Calculated properties

| compound | case | functional | remark | result |
|---|---|---|---|---|
| Si(110) surface with its remaining dangling bonds terminated by H | reaction Sb(CH3)3(g) → Sb(CH3)2* + CH3* (dissociative adsorption) at two bonded surface atoms (bare Si and bare Si), A = 1.25 nm² per surface cell | r2SCAN+rVV10 | not checked against measurements | ΔE_ads before reaction (negative if bound) -1.34 eV; E_rxn (product vs. separated reactants) -2.68 eV |
| a-SiO₂ with 4.1 surface OH sites per nm² | etch step (*O)2SiF2 + CHF3(g) → (*O)SiF3 + *OCHF2 (CHF3 breaking the Si-O back bond; once the site has reacted with 1 HF), reacting Si: initial d(Si-F) = 1.57, 1.58 Å, d(Si-O) = 1.60, 1.61 Å, 1.61 Å bond broken, 1.45 nm² supercell | HSE06-D3(BJ)//r2SCAN+rVV10 with a ωB97M-V cluster correction | not checked against measurements; one patch of a glass that a learned potential made; one site of one small amorphous model; the surface is metastable, as it has a lower form | energy of adsorption before reaction (negative = favourable) -0.34 eV; energy of reaction (infinitely separated reactants to product) -0.32 eV |